Task: estimate the a thermal average over PBEsol's bands (fitted to HSE06's, with spin-orbit coupling) result for In2GaAlTe4 (P3m1) (carriers: holes).
Answer: holes' conductivity mass on HSE06's bands 0.353 mₑ

Q: What does a thermal average over PBEsol's bands (fitted to HSE06's, with spin-orbit coupling) give for tetragonal As$_4$Ga$_2$GeZn (I$\bar{4}$2m) (carriers: both)?
A: The holes' conductivity mass on HSE06's bands is 0.388 mₑ.

Q: What does a thermal average over PBEsol's bands (fitted to HSE06's) give for trigonal AgTe$_2$Tm (P$\bar{3}$m1)?
A: The holes' conductivity mass on HSE06's bands is 0.315 mₑ.

Q: What does a thermal average over PBEsol's bands (fitted to HSE06's) give for cubic Au$_3$BrRb$_4$ (Im$\bar{3}$m) (carriers: holes)?
A: The holes' conductivity mass on HSE06's bands is 0.252 mₑ.

Q: What does a thermal average over PBEsol's bands (fitted to HSE06's, with spin-orbit coupling) give for trigonal Al$_3$GeLiSb$_2$ (P3m1) (carriers: holes)?
A: The holes' conductivity mass on HSE06's bands is 0.342 mₑ.

Task: estimate the a thermal average over PBEsol's bands (fitted to HSE06's, with spin-orbit coupling) result for orthorhombic BeSb$_2$Si (Pna2$_1$).
Answer: holes' conductivity mass on HSE06's bands 0.268 mₑ

Task: estimate the a thermal average over PBEsol's bands (fitted to HSE06's, with spin-orbit coupling) result for zinc-blende GeSi (F-43m).
Answer: holes' conductivity mass on HSE06's bands 0.318 mₑ

Q: What does a thermal average over PBEsol's bands (fitted to HSE06's, with spin-orbit coupling) give for MgBe3Te4 (Pmn21) (carriers: holes)?
A: The holes' conductivity mass on HSE06's bands is 0.480 mₑ.

Task: estimate the a thermal average over PBEsol's bands (fitted to HSE06's) result for orthorhombic AlC$_3$LiSi$_2$ (Cmc2$_1$) (carriers: holes).
Answer: holes' conductivity mass on HSE06's bands 0.551 mₑ

Task: estimate the a thermal average over PBEsol's bands (fitted to HSE06's, with spin-orbit coupling) result for CuAlTe2 (I-42d) (carriers: holes).
Answer: holes' conductivity mass on HSE06's bands 0.532 mₑ

Q: What does a thermal average over PBEsol's bands (fitted to HSE06's) give for cubic Au$_7$BrCs$_4$Rb$_4$ (P$\bar{4}$3m) (carriers: holes)?
A: The holes' conductivity mass on HSE06's bands is 0.268 mₑ.

Q: What does a thermal average over PBEsol's bands (fitted to HSE06's, with spin-orbit coupling) give for Ga4Si2As2TeSe3 (P3m1) (carriers: holes)?
A: The holes' conductivity mass on HSE06's bands is 0.282 mₑ.

Task: estimate the a thermal average over PBEsol's bands (fitted to HSE06's) result for zircon-type terbium vanadate.
Answer: holes' conductivity mass on HSE06's bands 4.086 mₑ

Task: estimate the a thermal average over PBEsol's bands (fitted to HSE06's) result for orthorhombic AlC$_4$LiSi$_3$ (Pmn2$_1$) (carriers: holes).
Answer: holes' conductivity mass on HSE06's bands 0.604 mₑ

Q: What does a thermal average over PBEsol's bands (fitted to HSE06's, with spin-orbit coupling) give for CdBeS2 (I-42d) (carriers: holes)?
A: The holes' conductivity mass on HSE06's bands is 0.909 mₑ.

Q: What does a thermal average over PBEsol's bands (fitted to HSE06's) give for rhombohedral NdSe$_2$Tl (R$\bar{3}$m) (carriers: holes)?
A: The holes' conductivity mass on HSE06's bands is 0.269 mₑ.